formula  symmetry  theory  density of states within about 0.4 eV of the Fermi energy [states/eV per atom]
MoCo3Al2  P4/mmm  HSE12  0.173